{"formula": "ordered RbNa0.5Li0.5Se", "sg": "P-4m2", "xc": "SevenNet-l3i5 (machine-learned potential)", "volume [Å³/atom]": 30}
{"formula": "CSi7", "sg": "R3", "xc": "r2SCAN meta-GGA", "remark": "doubtful: the cells may differ in a second way, such as a distortion that only some of them made, so their differences needn't come from the stated change", "volume [Å³/atom]": 16}